Calculated properties

indium on the phosphorus site near the Al2O3/indium-terminated InP(001) interface, 1.1 Å into the InP from interface 2, the lower cation-terminated (001) face of InP against Al2O3, at a site bonded to 4 In by HSE (remark: one site in one model; this method missed its lab check) => isotropic hyperfine coupling constant A_iso of the 115In nucleus with the most spin density, charge state +3 2517.5 MHz